Computed values

With SCAN+rVV10, we obtain for RhNiAl2 (Fm-3m) a density of states within about 0.2 eV of the Fermi level of 0.580 states/eV per atom and a mean Fermi velocity of 5.046 10⁵ m/s.